We ran DFT (r2SCAN) on tetragonal AgCuIrF6 in P4_2nm, no. 102 and found that its E_f is -1.50 eV per atom.

When trigonal KTlZrBr6 in P-31c, no. 163 is calculated with r2SCAN+rVV10, the Vzz(K) is 0.73 ×10²¹ V/m², the EFG asymmetry (K) is 0.00, the magnitude of e²qQ/h at the K site is 1.06 MHz, the highest NQR transition frequency for K is 0.532 MHz, the Vzz(Tl) is 5.71 ×10²¹ V/m² and the EFG asymmetry (Tl) is 0.00.